formula; symmetry; case; theory; result
tetragonal YCoSi; P4/nmm, #129; scandium atom occupying an yttrium lattice site, 1/8 substitution; PBEsol; "DOS near EF (about ±0.4 eV) 0.832 states/eV per atom; spin polarization near EF 0.88 %; M_tot per cell 0.301 Bohr magnetons; highest spin moment of any atom 0.015 Bohr magnetons"
tetragonal Mg2RuPt9; P4/mmm, #123; neutral magnesium vacancy defect, 24-atom supercell; r²SCAN; DOS near EF (about ±0.4 eV) 0.967 states/eV per atom
rhombohedral Y8CSe3S4; R-3m, #166; neutral sulfur vacancy defect (site 2 of 2), 32-atom supercell; LDA; DOS near EF (about ±0.4 eV) 0.386 states/eV per atom
tetragonal Sr2RuRhSi2; P-4m2, #115; -; LDA; DOS near EF (about ±0.4 eV) 0.509 states/eV per atom
monoclinic CaY3Zr2N6; C2/m, #12; -; optB88-vdW; DOS near EF (about ±0.4 eV) 0.147 states/eV per atom
hexagonal Ta3AlB8; P6/mmm, #191; -; PBEsol; DOS near EF (about ±0.4 eV) 0.242 states/eV per atom
orthorhombic Ti3HfCN3; Amm2, #38; -; HSE06; DOS near EF (about ±0.4 eV) 0.281 states/eV per atom
tetragonal MgPd4Zn2Ga; P4/mmm, #123; neutral palladium vacancy defect, 32-atom supercell; HSE06; DOS near EF (about ±0.4 eV) 0.268 states/eV per atom